Computed values

DFT (PBEsol) run on amorphous SiO2 with a surface OH density of 4.1 nm⁻², band of the O-H stretch of hydrogen-bonded OH bonded to Hf and Si (one mode per cell) at the reacting site before the step O-H* + O-Hf(OH)3* → (O)2Hf(OH)2* + H2O (earlier: HfCl4 binds at O-H and loses Cl as HCl, then H2O replaces the grafted group's Cl with OH, releasing HCl (three times)), cell area 1.5 nm² (remark: one small patch, and a learned potential made the glass) finished: bond length averaged over the stretching bonds = 0.994 angstrom
DFT (PBEsol) run on Si(001)-(2×1) slab with the remaining surface sites passivated by hydrogen, band of the antisymmetric Ge-H stretch of GeH3 bonded to Sn (2 modes per cell) at the reacting site after the step Ge2H6(g) → GeH3* + GeH3* (at the two atoms of one dimer (bare Si and bare Sn)), cell area 2.4 nm² (remark: the product may have lower forms) finished: bond length averaged over the stretching bonds = 1.535 angstrom
r2SCAN+rVV10 run on hydroxylated monoclinic HfO2(-111), with 2.3 terminal OH and 2.3 bridging OH per nm², band of the Si-N stretch of N bonded to two C, Hf and Si (mixed with the symmetric Si-C stretch of CH3 bonded to Si; one mode per cell) at the reacting site after the step O-H* + SiMe2(NMe2)2 → O-SiMe2(NMe2)* + HNMe2, 1.3 nm² cell (remark: the product may have lower forms) finished: bond length averaged over the stretching bonds = 1.818 angstrom, bond-projected interatomic force constant in Cartesian coordinates = 11.8 eV/Å², contribution of the assigned motion to the band = 30 %
DFT (PBEsol) run on bare Ru(0001) surface, band of the symmetric Ru-C stretch of CH3 bonded to three Ru (one mode per cell) at the reacting site after the step NMe2* → NMe* + CH3* (earlier: NMe2 is adsorbed alone), cell area 1.0 nm² (remark: the product may have lower forms) finished: bond length averaged over the stretching bonds = 2.240 angstrom
rev-vdW-DF2 run on β-Si3N4(0001) with 6.0 NH2 and 6.0 NH per nm², band of the C-C stretch of CH3 bonded to C (mixed with the N-C stretch of CH2 bonded to C and N; Si-N stretch of NH bonded to Hf and Si; the lower in wavenumber of 2 such; 2 modes per cell) at the reacting site after the step N-H* + Hf(NEtMe)4 → N-Hf(NEtMe)3* + HNEtMe, 1.5 nm² cell (remark: the product may have lower forms) finished: bond length averaged over the stretching bonds = 1.534 angstrom
rev-vdW-DF2 run on amorphous InGaZnO4 with a surface OH density of 6.9 nm⁻², band of the Al-O stretch of O bonded to Al and two Zn (one mode per cell) at the reacting site after the step O-AlCl2* + H2O → O-AlCl(OH)* + HCl (earlier: AlCl3 monomer binds at O-H and loses Cl as HCl), cell area 1.2 nm² (remark: one small patch, and a learned potential made the glass; the product may have lower forms) finished: bond length averaged over the stretching bonds = 1.747 angstrom
rev-vdW-DF2 run on bare Mo(110) surface, band of the antisymmetric Mo-C stretch of CH2 bonded to three Mo (one mode per cell) at the reacting site after the step Me* → CH2* + H* (earlier: Me is adsorbed alone), cell area 1.1 nm² (remark: the product may have lower forms) finished: bond length averaged over the stretching bonds = 2.202 angstrom